SrAl4 (I4/mmm) (+3% equibiaxial strain in (110), other strain components zero) was studied in PBEsol, where its DOS near EF (about ±0.2 eV) equals 0.283 states/eV per atom, its total energy per atom referenced to zero strain equals 16.38 meV/atom and its mean in-plane normal stress in the tension-positive convention equals 3.795 GPa.